rhombohedral rubidium sodium gold phosphide RbNa4AuP2 (R-3m) by hybrid DFT (HSE06) → calculated E_g 1.15 eV